Calculations on Ir₂MnV (space group P4/mmm) with r²SCAN (remark: doubtful) yield a unit cell dimension a of 3.865 Å and a unit-cell parameter c of 3.637 Å. Calculations on hafnium replacing niobium (HfNb) (site 2 of 3) in Nb₅ZrC₅ (space group P1̄) (on 1 of 15 sublattice sites) with PBEsol yield a D(E) averaged from about 0.4 eV below to about 0.4 eV above EF of 0.376 states/eV per atom. With r²SCAN, we obtain for vanadium replacing indium (4-fold site) in In₇Pt₃ (space group Im3̄m) (on 1 of 28 sublattice sites) a D(E) averaged from about 0.4 eV below to about 0.4 eV above EF of 0.318 states/eV per atom, a spin polarisation of the electronic states near the Fermi level of 17.29 % and a largest local spin magnetic moment μ_spin of 2.736 Bohr magnetons. With r²SCAN+rVV10, we obtain for Al₄CuNi₃ (space group Im3̄m) a D(E) averaged from about 0.4 eV below to about 0.4 eV above EF of 0.334 states/eV per atom. Calculations on BeZn2Se3 (space group P3m1) with r²SCAN yield a Voigt–Reuss–Hill shear modulus of 34.95 GPa, an E_VRH of 89.71 GPa, a Voigt-Reuss-Hill Poisson ratio ν_VRH of 0.283, a longitudinal sound speed in the polycrystalline material of 4.814 km/s, a polycrystalline shear wave velocity of 2.647 km/s and an elastic Debye temperature θD of 318.9 K. Calculations on NbAuS₃ (space group Cmcm) with HSEsol yield a D(E) averaged from about 0.4 eV below to about 0.4 eV above EF of 0.025 states/eV per atom. Calculations on a neutral niobium vacancy (VNb) in Al₂Pd₉Nb (space group P4/mmm) (48-atom host supercell, chemical potentials taken from the elemental phases) with PET-OMAD-S (machine-learned potential) (remark: doubtful: the cells may differ in a second way, such as a distortion that only some of them made, so their differences needn't come from the stated change) yield an E_form of 2.95 eV. With optB88-vdW, we obtain for Se substituting for O in scheelite-type LuVO4 (space group I41/a) (12.5% Se) a computed largest energy gap near the Fermi level of 1.152 eV and a computed E_LUMO − E_HOMO of 1.152 eV. As measured, undoped LuVO4 (I41/amd) has a band gap of 3.8 eV (single crystal). With BLYP, we obtain for a neutral Ca-on-Au antisite in CaAuBi (space group R-3m) (24-atom cell, from the pure elements) (remark: doubtful: it includes the strain energy of another functional's geometry) an E_form of 0.08 eV. With r²SCAN, we obtain for Sn₃Pb₄Se₇ (space group C2/m) a unit cell dimension a of 7.477 Å, a unit-cell parameter b of 4.321 Å and a unit-cell parameter c of 24.85 Å. With rev-vdW-DF2, we obtain for the SrBaTe₂ (110) surface (space group P4/mmm) (13.6 Å thick film) a valence band maximum below the vacuum level of 4.54 eV. Calculations on the AlAu₂Pd₂ (110) surface (space group I4/mmm) (8.2 Å thick film) with PBEsol yield a D(E) averaged from about 0.2 eV below to about 0.2 eV above EF of 0.275 states/eV per atom.